We ran DFT-HSE06 on the Al(Si)-N(O) associate in hafnon (HfSiO₄) (defect charge +1, electron spin 1/2, point symmetry ~C1) (remark: this charge is never the stable one) and found that its net spin on all the Al atoms is 0.00 electrons, its net spin on all the Hf atoms is 0.00 electrons, its net spin on all the N atoms is 0.83 electrons, its net spin on all the O atoms is 0.16 electrons and its net spin on all the Si atoms is 0.01 electrons.